crystal  symmetry  case  method  result
Fe3Co3Pt2  Fmmm  -2.25% biaxial strain in the (010) plane  EAM (force field)  energy relative to the unstrained structure 4.314 meV atom⁻¹; mean in-plane normal stress in the tension-positive convention -2.919 GPa
TaNb2P3  Immm  at 3 GPa  GGA-PBEsol  volume 15.6 Å^3/atom